At the GGA-PBEsol level, Ta2WAl3 (space group R-3m) (on the lattice of Hf2WAl3) shows a mean density of states in a window of roughly ±0.2 eV centred on E_F of 0.678 states/eV per atom, an unscreened plasma energy averaged over polarisation directions of 3.690 eV, an ω_p (basal plane) of 3.688 eV, an intraband plasma frequency ω_p (E ∥ c) of 3.695 eV, a directionally averaged resistivity–mean free path product of 13.90 10⁻¹⁶ Ω m² and a resistivity–mean free path product in the basal plane of 14.03 10⁻¹⁶ Ω m².